{"formula": "ordered Ge0.25Sn0.75O", "case": "atomically thin sheet", "xc": "r²SCAN+D3(BJ)", "remark": "doubtful", "CBM depth below vacuum [eV]": 2.8}
{"formula": "SnAsSe3", "case": "atomically thin sheet, uniaxially strained in-plane by +4.8%, normal to a shortest lattice vector", "xc": "DFT (PBE)", "CBM depth below vacuum [eV]": 4.5}
{"formula": "InSbSe2Te", "case": "atomically thin sheet", "xc": "DFT (PBEsol)", "remark": "doubtful", "CBM depth below vacuum [eV]": 5.0}
{"formula": "lead chloride", "case": "atomically thin sheet", "xc": "DFT (PBEsol)", "CBM depth below vacuum [eV]": 4.3}